## RhAl (#221), Bi diffusion by exchange with a vacancy, at a Rh lattice site with a paired Rh vacancy, rich limits bounded by the pure elements or by spontaneously forming vacancies, no competing compounds included
PBEsol on r2SCAN geometries results
remark: the same calculation in r2SCAN missed its lab check; may not be converged with the cell's size; an upper bound; diffusion in real samples may be far faster
Q with thermal equilibrium vacancies (Rh-rich limit): 4.91 eV
Q with thermal equilibrium vacancies (Al-rich limit): 2.98 eV